Relaxed structures from a DFT study of interstitial Li at the In core of the 30° Shockley partial in InP (F-43m)

They can include metastable forms and reference structures, such as a clean host or a free molecule. Learned potentials proposed many of the starting structures, and made any amorphous part.

The defect in the dipole's cell (In288LiP288, charge +3), relaxed in r2SCAN:
577
Lattice="22.3452 -20.4671 0.9988 21.172 20.4671 -0.9253 0 0 16.707" pbc="T T T"
P 13.006 9.784 -0.398
P 27.508 9.784 -0.251
In 15.432 10.628 -0.277
In 29.896 10.656 -0.349
P 15.464 13.197 -0.26
P 17.894 6.387 -0.223
P 25.134 6.372 -0.188
In 20.309 7.227 -0.186
In 27.522 7.238 -0.246
P 20.283 9.782 -0.207
In 22.693 10.629 -0.2
P 22.698 13.184 -0.165
In 17.892 14.035 -0.18
In 25.102 14.038 -0.198
P 22.804 2.964 -0.097
In 17.966 3.836 -0.148
In 25.199 3.819 -0.116
P 17.963 16.597 -0.095
P 25.13 16.591 -0.118
In 20.39 17.466 -0.068
In 15.861 0.444 0.041
In 22.941 0.412 0.036
P 13.523 -0.477 0.144
P 18.296 -3.828 0.21
In 20.703 -2.983 0.177
In 13.55 -3.029 0.295
In 27.977 -3.009 0.265
P 30.524 -7.242 0.405
P 32.975 -3.767 0.407
In 11.176 -6.556 0.484
In 32.945 -6.359 0.503
P 11.227 -4.046 0.496
P 8.738 -7.277 0.618
In 6.346 -3.005 0.738
In 35.413 -2.937 0.839
P 6.392 -0.444 0.87
In 4.059 0.468 0.987
P 42.939 -0.439 1.08
In 40.547 0.423 1.137
P 35.582 -0.377 1.218
P 4.409 3 1.243
In 6.862 3.83 1.306
P 6.921 6.386 1.424
In 35.989 3.855 1.5
P 9.974 -0.635 1.634
P 35.953 6.442 1.564
In 9.36 7.196 1.623
P 11.892 2.921 1.721
P 33.52 3.152 1.689
Li 33.548 5.647 1.691
In 31.061 7.356 1.723
P 31.125 9.872 1.737
In 11.795 10.656 1.673
In 14.302 3.824 1.849
P 14.244 6.381 1.769
P 28.73 6.388 1.843
P 16.653 9.786 1.82
In 26.301 10.636 1.846
In 28.797 3.834 1.922
P 21.522 6.376 1.911
In 16.667 7.226 1.854
In 23.926 7.227 1.904
P 23.901 9.78 1.887
In 19.072 10.629 1.88
P 19.092 13.189 1.911
P 26.303 13.187 1.877
In 21.507 14.043 1.931
P 31.261 -0.457 2.034
P 19.183 2.975 1.962
P 26.416 2.964 1.977
In 21.591 3.822 1.982
P 21.566 16.601 2.017
In 23.978 17.468 1.995
P 24.163 -0.449 2.133
In 12.244 0.412 2.147
In 19.352 0.428 2.144
In 26.55 0.41 2.116
In 21.946 -16.619 2.241
P 16.952 -0.424 2.191
P 19.529 -17.486 2.283
P 22.004 -14.063 2.332
In 24.426 -13.213 2.341
In 21.994 -6.395 2.346
P 21.923 -3.841 2.272
In 17.105 -2.974 2.303
In 24.333 -3.001 2.285
In 17.225 -13.173 2.396
P 24.443 -10.655 2.375
P 17.197 -10.63 2.425
In 19.617 -9.788 2.376
In 26.866 -9.816 2.423
P 26.853 -7.255 2.394
P 19.581 -7.237 2.361
In 14.756 -6.39 2.449
P 29.226 -3.85 2.378
P 14.71 -3.839 2.411
In 31.639 -2.976 2.422
In 33.501 0.658 2.361
In 29.273 -6.415 2.473
In 9.961 -3.097 2.478
P 31.727 -10.693 2.569
In 12.375 -9.794 2.567
P 12.358 -7.255 2.61
P 34.164 -7.23 2.614
In 7.529 -6.431 2.717
In 36.597 -6.409 2.818
P 7.559 -3.883 2.776
In 7.821 0.429 2.804
P 36.66 -3.84 2.899
In 39.112 -3.019 3.001
P 2.969 -0.44 3.092
In 0.584 0.434 3.14
P 39.362 -0.464 3.211
In 36.98 0.366 3.295
P 8.134 2.927 3.379
P 37.112 2.95 3.565
In 10.592 3.721 3.749
P 10.584 6.305 3.733
In 34.826 7.352 3.738
P 32.368 6.517 3.781
In 13 7.205 3.84
P 13.006 9.78 3.779
In 29.909 10.681 3.846
In 32.338 3.956 3.879
In 27.531 7.25 3.941
P 27.519 9.799 3.926
In 15.431 10.626 3.899
P 15.458 13.194 3.915
P 15.526 2.971 3.975
P 30.014 2.955 3.99
In 17.95 3.819 4.033
P 17.886 6.376 3.955
P 25.143 6.378 3.992
In 20.302 7.224 3.992
P 20.284 9.781 3.971
In 22.695 10.635 3.978
P 22.713 13.194 4.011
In 17.884 14.031 4.002
In 25.12 14.055 3.979
P 22.814 2.969 4.079
In 25.207 3.824 4.059
P 17.95 16.592 4.093
P 25.187 16.615 4.058
In 20.372 17.458 4.115
P 27.735 -0.462 4.231
P 20.586 -0.435 4.223
In 15.663 0.428 4.242
In 22.977 0.419 4.217
In 30.117 0.375 4.169
P 23.132 -17.477 4.325
In 25.557 -16.614 4.336
In 18.338 -16.623 4.382
P 25.628 -14.058 4.433
In 20.806 -13.203 4.425
P 23.206 -7.245 4.441
P 25.559 -3.853 4.391
P 18.321 -3.833 4.386
In 20.722 -2.986 4.356
In 27.972 -3.01 4.439
P 13.224 -0.431 4.372
P 18.387 -14.064 4.469
In 28.055 -13.215 4.503
P 28.09 -10.652 4.522
P 20.813 -10.647 4.462
In 16.024 -9.769 4.531
In 23.231 -9.801 4.459
P 15.981 -7.229 4.521
In 18.387 -6.382 4.453
In 25.625 -6.411 4.471
In 13.477 -2.979 4.478
P 13.61 -10.604 4.628
In 30.518 -9.811 4.637
P 30.531 -7.233 4.577
P 32.987 -3.74 4.558
In 11.112 -6.344 4.673
In 32.948 -6.335 4.669
P 11.058 -3.759 4.69
P 8.731 -7.244 4.801
In 6.432 -2.998 4.907
In 35.456 -2.995 5
P 6.73 -0.44 4.996
In 4.285 0.427 5.133
In 33.603 0.653 5.17
P 42.891 -0.449 5.275
In 40.516 0.428 5.335
P 35.845 -0.48 5.433
P 4.443 2.98 5.409
In 6.884 3.813 5.463
P 6.932 6.375 5.587
In 35.971 3.914 5.656
P 36.007 6.453 5.766
In 9.364 7.197 5.791
In 11.793 10.658 5.845
P 11.841 2.887 5.928
P 33.589 3.104 5.896
In 31.128 7.314 5.915
P 31.134 9.845 5.911
In 14.272 3.793 6.037
P 14.23 6.358 5.95
P 28.761 6.389 6.009
In 16.655 7.215 6.03
P 16.648 9.777 5.997
In 26.3 10.631 6.023
P 19.188 2.977 6.135
In 28.799 3.834 6.06
P 21.522 6.377 6.086
In 23.926 7.226 6.078
P 23.899 9.779 6.063
In 19.068 10.624 6.056
P 19.093 13.185 6.087
P 26.297 13.18 6.06
In 21.508 14.042 6.105
P 31.493 -0.383 6.248
P 26.418 2.966 6.154
In 21.594 3.824 6.154
P 21.571 16.602 6.187
In 23.983 17.478 6.156
P 16.97 -0.433 6.289
P 24.168 -0.445 6.329
In 19.363 0.428 6.281
In 26.555 0.414 6.31
In 21.939 -16.612 6.419
P 19.524 -17.481 6.457
P 22.003 -14.056 6.507
In 24.422 -13.199 6.518
P 19.586 -7.229 6.546
In 21.999 -6.39 6.527
P 14.711 -3.848 6.537
P 21.929 -3.836 6.459
P 29.259 -3.825 6.543
In 17.104 -2.982 6.461
In 24.339 -2.997 6.466
In 17.241 -13.166 6.577
P 17.213 -10.621 6.613
P 24.447 -10.642 6.55
In 19.626 -9.78 6.559
In 26.871 -9.803 6.601
P 26.866 -7.24 6.569
In 14.762 -6.396 6.608
In 29.288 -6.395 6.644
In 31.675 -2.929 6.579
In 12.103 0.405 6.567
P 31.727 -10.693 6.742
In 12.373 -9.792 6.715
P 12.36 -7.256 6.701
P 34.161 -7.228 6.782
In 7.523 -6.444 6.912
In 9.925 -3.096 6.919
In 36.6 -6.431 7.004
P 7.527 -3.901 7
P 36.664 -3.866 7.092
In 39.105 -3.014 7.189
P 2.996 -0.428 7.189
In 7.678 0.446 7.229
In 0.603 0.436 7.273
P 39.358 -0.459 7.433
In 37.005 0.459 7.494
P 8.09 2.963 7.58
P 9.931 -0.626 7.742
P 37.127 3.008 7.726
In 34.774 7.319 7.843
In 10.56 3.741 7.945
P 10.574 6.319 7.911
In 32.351 3.943 7.952
P 32.368 6.477 7.97
In 12.995 7.209 8.015
P 13.005 9.784 7.952
In 29.906 10.643 8.02
P 15.554 2.976 8.148
P 17.892 6.389 8.131
In 27.54 7.233 8.105
P 20.282 9.783 8.148
P 27.513 9.781 8.101
In 15.433 10.621 8.079
P 15.466 13.188 8.1
P 30.012 3.003 8.161
In 17.964 3.838 8.204
In 25.2 3.823 8.23
P 25.144 6.375 8.166
In 20.308 7.228 8.168
In 22.693 10.63 8.154
P 22.698 13.185 8.189
In 17.891 14.034 8.179
In 25.102 14.038 8.157
P 25.129 16.591 8.237
In 30.187 0.457 8.279
P 22.806 2.967 8.256
P 17.963 16.597 8.27
In 20.392 17.465 8.293
P 20.543 -0.429 8.405
P 27.817 -0.445 8.394
In 15.858 0.445 8.394
In 22.945 0.415 8.397
P 23.139 -17.476 8.494
In 25.566 -16.616 8.497
In 20.705 -2.98 8.533
P 13.521 -0.477 8.497
In 18.365 -16.605 8.563
P 25.631 -14.059 8.599
In 20.824 -13.194 8.608
P 20.826 -10.64 8.641
In 23.242 -9.793 8.639
P 23.22 -7.237 8.618
In 18.37 -6.379 8.631
In 25.638 -6.399 8.646
P 18.298 -3.826 8.564
P 25.583 -3.839 8.566
In 28 -3 8.604
P 18.412 -14.051 8.65
In 28.062 -13.227 8.67
P 28.09 -10.66 8.696
In 15.997 -9.773 8.704
P 15.96 -7.224 8.701
P 32.967 -3.76 8.732
In 13.549 -3.028 8.65
P 13.581 -10.606 8.801
In 30.516 -9.818 8.812
P 30.526 -7.238 8.753
In 11.174 -6.554 8.843
In 32.945 -6.357 8.844
P 11.226 -4.044 8.851
P 8.74 -7.287 8.976
In 6.346 -3.005 9.094
In 35.418 -3.029 9.162
P 6.391 -0.443 9.227
In 4.059 0.468 9.345
P 35.721 -0.459 9.532
P 42.95 -0.441 9.454
In 40.564 0.428 9.519
P 4.408 3.002 9.597
In 6.862 3.83 9.66
In 35.997 3.936 9.823
P 6.92 6.386 9.777
In 33.555 0.669 9.942
P 35.987 6.466 9.902
P 9.973 -0.635 9.987
In 9.359 7.196 9.976
In 11.794 10.653 10.023
P 11.892 2.921 10.074
P 33.576 3.153 10.05
P 14.243 6.382 10.122
In 31.14 7.293 10.071
P 31.137 9.83 10.094
In 14.301 3.825 10.203
In 28.785 3.853 10.235
P 28.76 6.4 10.192
In 16.666 7.226 10.21
P 16.652 9.786 10.179
P 23.902 9.781 10.239
In 19.072 10.628 10.235
In 26.305 10.632 10.197
P 26.305 13.184 10.23
P 19.18 2.977 10.314
P 26.415 2.967 10.325
In 21.586 3.825 10.331
P 21.524 6.378 10.263
In 23.93 7.228 10.253
P 19.092 13.188 10.268
In 21.507 14.041 10.287
P 21.567 16.599 10.376
In 23.979 17.468 10.351
P 16.947 -0.424 10.544
P 24.189 -0.442 10.484
P 31.391 -0.438 10.451
In 12.243 0.412 10.5
In 19.346 0.429 10.496
In 26.581 0.417 10.459
P 19.537 -17.48 10.639
In 21.954 -16.614 10.597
P 21.934 -3.833 10.624
In 24.345 -2.995 10.636
P 22.014 -14.058 10.688
In 17.229 -13.167 10.742
In 24.433 -13.207 10.696
P 24.45 -10.648 10.729
In 19.624 -9.78 10.729
P 19.589 -7.229 10.714
P 26.863 -7.243 10.747
In 22.001 -6.387 10.698
P 29.251 -3.832 10.727
In 17.103 -2.975 10.657
P 17.21 -10.623 10.777
In 26.872 -9.808 10.776
In 14.755 -6.393 10.802
In 29.286 -6.405 10.823
P 14.71 -3.842 10.764
In 9.96 -3.096 10.833
In 31.68 -3.002 10.782
P 31.725 -10.693 10.922
In 12.375 -9.801 10.921
P 12.358 -7.259 10.965
P 34.161 -7.232 10.961
In 7.532 -6.435 11.072
P 7.56 -3.886 11.13
In 36.596 -6.424 11.178
In 7.823 0.431 11.157
P 36.649 -3.848 11.26
In 39.098 -3.017 11.356
P 2.972 -0.441 11.453
In 0.589 0.435 11.509
P 39.3 -0.451 11.575
In 36.948 0.476 11.646
P 8.135 2.929 11.732
P 37.112 3.018 11.904
In 34.783 7.286 12.004
In 10.593 3.722 12.103
In 32.317 3.945 12.145
P 10.584 6.306 12.086
P 13.005 9.782 12.132
P 32.367 6.471 12.151
In 13 7.205 12.193
In 29.92 10.666 12.187
P 15.525 2.971 12.328
P 29.987 3.001 12.337
P 17.886 6.375 12.309
P 25.148 6.382 12.342
In 20.302 7.223 12.345
In 27.54 7.25 12.28
P 20.285 9.78 12.324
P 27.523 9.798 12.278
In 15.429 10.63 12.257
In 22.696 10.634 12.33
P 15.454 13.2 12.28
In 25.122 14.053 12.331
P 22.807 2.969 12.426
In 17.95 3.818 12.387
In 25.196 3.83 12.401
P 22.715 13.192 12.364
In 17.882 14.034 12.355
P 17.942 16.598 12.446
P 25.191 16.613 12.411
In 30.134 0.464 12.512
In 20.369 17.459 12.469
P 27.781 -0.456 12.575
P 20.582 -0.437 12.569
In 15.661 0.428 12.595
In 22.971 0.419 12.555
P 23.135 -17.476 12.684
In 18.363 -16.602 12.737
In 25.559 -16.613 12.692
P 18.319 -3.837 12.738
P 25.573 -3.844 12.744
In 20.72 -2.988 12.707
P 13.222 -0.433 12.725
P 25.628 -14.057 12.79
P 18.4 -14.048 12.82
In 20.817 -13.195 12.78
P 20.819 -10.64 12.816
In 23.237 -9.795 12.813
P 23.213 -7.238 12.794
In 18.382 -6.388 12.804
In 25.632 -6.404 12.824
In 13.476 -2.98 12.83
In 27.99 -3.011 12.791
In 28.055 -13.216 12.858
P 28.088 -10.653 12.876
In 16.008 -9.786 12.875
P 15.977 -7.241 12.872
P 30.524 -7.238 12.934
P 32.971 -3.771 12.931
P 13.604 -10.649 12.972
In 30.515 -9.817 12.991
In 32.946 -6.369 13.029
In 11.112 -6.347 13.024
P 11.058 -3.762 13.043
P 8.734 -7.255 13.152
In 6.434 -2.998 13.259
P 6.736 -0.44 13.35
In 35.421 -3.022 13.351
In 4.293 0.427 13.488
P 42.863 -0.445 13.628
P 35.7 -0.449 13.714
In 40.483 0.432 13.693
P 4.446 2.98 13.764
In 6.886 3.814 13.818
P 6.932 6.376 13.941
In 35.989 3.928 14.022
P 35.987 6.46 14.079
In 9.365 7.197 14.145
In 33.534 0.652 14.227
P 33.566 3.141 14.222
In 31.124 7.305 14.231
In 11.795 10.654 14.202
P 11.842 2.887 14.282
P 14.23 6.358 14.304
P 31.135 9.837 14.266
In 14.273 3.794 14.392
In 28.76 3.856 14.418
P 21.522 6.375 14.438
P 28.752 6.403 14.37
In 16.655 7.215 14.384
In 23.926 7.225 14.428
P 16.648 9.778 14.351
P 23.899 9.777 14.416
In 19.069 10.624 14.408
In 26.3 10.629 14.372
P 19.094 13.185 14.438
P 26.298 13.178 14.412
P 19.188 2.975 14.488
P 26.394 2.964 14.497
In 21.594 3.822 14.507
In 21.509 14.041 14.456
P 21.573 16.601 14.537
In 23.984 17.477 14.507
P 31.358 -0.455 14.632
P 16.969 -0.435 14.641
In 19.362 0.426 14.631
In 26.536 0.413 14.638
P 24.154 -0.45 14.664
P 19.521 -17.481 14.815
In 21.94 -16.612 14.775
P 21.926 -3.839 14.809
In 17.103 -2.984 14.812
In 24.336 -3.001 14.817
P 21.999 -14.057 14.866
In 17.231 -13.167 14.919
In 24.419 -13.201 14.875
P 24.444 -10.644 14.905
In 19.621 -9.782 14.909
P 19.583 -7.231 14.898
P 26.858 -7.246 14.925
In 21.996 -6.393 14.879
P 14.71 -3.851 14.89
P 29.241 -3.839 14.91
In 12.105 0.405 14.921
P 17.206 -10.624 14.961
In 12.374 -9.803 15.044
In 26.868 -9.809 14.957
In 14.761 -6.401 14.957
In 29.281 -6.41 15.006
In 31.67 -3.016 14.98
P 31.727 -10.693 15.097
P 12.36 -7.265 15.051
P 34.161 -7.232 15.145
In 7.523 -6.444 15.258
In 9.927 -3.096 15.272
In 36.59 -6.406 15.362
P 7.528 -3.902 15.351
P 36.636 -3.831 15.459
In 39.089 -3.014 15.54
P 2.995 -0.428 15.537
In 0.601 0.435 15.617
In 7.682 0.447 15.583
P 39.276 -0.451 15.769
In 36.905 0.446 15.89
P 8.092 2.964 15.934
P 9.933 -0.626 16.096
P 37.115 2.998 16.081
In 34.792 7.343 16.153
In 10.562 3.741 16.299
In 32.285 3.903 16.3
P 10.575 6.32 16.266
P 32.349 6.478 16.334
In 12.997 7.209 16.37
P 15.556 2.976 16.502
P 29.955 2.988 16.503
P 27.733 -0.461 16.733
In 30.087 0.444 16.678
P 23.14 -17.478 16.848
P 20.54 -0.432 16.755
In 18.358 -16.611 16.919
In 25.567 -16.617 16.85
P 25.564 -3.851 16.92
P 18.387 -14.056 17.002
P 25.63 -14.061 16.954
In 20.808 -13.2 16.963
In 28.062 -13.23 17.025
P 20.816 -10.646 16.993
In 23.234 -9.801 16.993
P 23.21 -7.245 16.972
In 18.369 -6.38 16.984
In 25.627 -6.409 17.002
P 28.089 -10.663 17.051
P 13.577 -10.595 17.15
In 15.999 -9.771 17.052
P 15.958 -7.224 17.054
In 30.515 -9.821 17.167
